MACE-MPA-0 (machine-learned potential) predicts that cubic Hf3TiN4 (Pm-3m) has a formation energy of -1.80 eV/atom.
GGA-PBEsol predicts that tetragonal Hf2MnNi (P4/mmm) has a formation energy of -0.36 eV/atom.
GGA-PBE gives monoclinic CoPdNi2Ge4 (Pm) (remark: doubtful: it includes the strain energy of another functional's geometry) a formation energy of -0.23 eV/atom.
GGA-PBEsol predicts that L12 TiNi3 (Pm-3m) has a formation energy of -0.50 eV/atom. In experiments on TiNi3 (P63/mmc), the formation enthalpy is -138.8 kJ/mol, or -0.35964 eV/atom (298 K).